Ru at the Σ3 (112)[1-10] symmetric tilt grain boundary in fcc Cu, substituting for Cu, 1.6 solute atoms per nm²; r2SCAN meta-GGA; minimum Ru-Cu distance 2.49 Å; Ru solute Bader net charge -0.21 e; additional expansion perpendicular to the boundary plane vs. the clean boundary 0.01 Å